DFT results

[r2SCAN+SOC] zinc hexafluoroarsenate in P1̄, #2, electrons: Seebeck coefficient at 600 K (doping 1e+18 per cm³) = -551 μV/K, Seebeck coefficient at 600 K (doping 1e+19 per cm³) = -354 μV/K, Seebeck coefficient at 600 K (doping 1e+20 per cm³) = -170 μV/K, Seebeck coefficient at 600 K (doping 1e+21 per cm³) = -47 μV/K
[r2SCAN+SOC] mercury(II) bromide in P3̄m1, #164, holes: highest power factor over relaxation time (300 K) = 37 ×10¹⁰ W/(m K² s), highest power factor over relaxation time (600 K) = 70 ×10¹⁰ W/(m K² s), highest power factor over relaxation time (900 K) = 85 ×10¹⁰ W/(m K² s)